Computed values

compound & space group & case & theory & result \\
\hline
CoNiAl2 & Pmmm & - & DFT (PBE) & N(E) within ~0.4 eV of E$_{F}$ 0.483 states/eV per atom; DOS spin polarization near E$_{F}$ 11.81 %; max. atomic spin moment m$_{s}$ 0.530 μB; energy difference ΔE with respect to the P2/m ordered configuration -2.606 meV atom⁻¹ \\
orthorhombic P$_{2}$Te$_{3}$ & Pnma & biaxial ε$_{∥}$ = -1%, (100) plane & PBE+D3(BJ) & maximum first-shell Te–neighbour separation r$_{max}$ 3.028 Å; lattice strain perpendicular to the (100) planes 0.675 % \\